tetragonal K$_2$AuH$_5$ (I4mm); PBEsol+SOC; theoretical min. direct gap 1.714 eV
Ta2WO8 (Cm); r2SCAN0; theoretical min. direct gap 4.532 eV
monoclinic Pb$_2$SnCdSe$_4$ (Pm), on the lattice of Pb2SnZnSe4; PBE0; theoretical min. direct gap 2.615 eV
wurtzite InSb, +3.6% shear strain between [1-100] and [0001]; HSE06 hybrid DFT (remark: doubtful: the gap is so narrow that the bands may be crossed or inverted); theoretical min. direct gap 0.157 eV [measured: unstrained InSb (zincblende, F-43m): band gap = 0.17 eV (300 K)]
MgZn2S3 (R3m); r2SCAN50; theoretical min. direct gap 6.423 eV
LuMgNO (P4/mmm), +3% biaxial strain in the (110) plane, other dimensions held; r2SCAN50; theoretical min. direct gap 5.126 eV
monoclinic Na$_2$TlInBr$_4$ (P2/m); LAK; theoretical min. direct gap 3.166 eV
K2AcSbSe4 (P2/m); HSE06 hybrid DFT; theoretical min. direct gap 2.059 eV
triclinic BaAl$_2$SiSe$_6$ (P1), +2.4% biaxial strain in the (010) plane, other dimensions held; evGW0@PBEsol; theoretical min. direct gap 3.991 eV
monoclinic B$_4$N$_2$AsP (Pm), at 1.5 GPa; HSE06 hybrid DFT (remark: doubtful); theoretical min. direct gap 1.058 eV
TlLaSTe (R3m); r2SCAN meta-GGA; theoretical min. direct gap 2.477 eV
cubic ordered Hg$_{0.75}$Mg$_{0.25}$S (P$\bar{4}$3m); HISS; theoretical min. direct gap 1.746 eV